Computed values

DFT-r2SCAN run on a-InGaZnO (In:Ga:Zn = 1:1:2), O atom (bonded to 1 In, 1 Ga and 2 Zn; to 2 In and 2 Zn without the defect; 3.16 Å from the defect) at an O vacancy holding one H (charge -1; as H on metal; the missing O was bonded to 1 In and 2 Zn; nearest metals Zn at 1.9 Å, Zn at 2.3 Å, Zn at 2.9 Å, In at 2.9 Å and Zn at 3.3 Å) (remark: such values missed their lab check; a learned potential made the glass; it may ionize in a larger cell; metals trap two of the electrons, and in HSE06 such forms are almost never as stable as charge +1; includes a lasting rearrangement of the glass) finished: ¹⁷O quadrupolar coupling constant C_Q = 2.98 MHz, quadrupolar asymmetry parameter ηQ = 0.36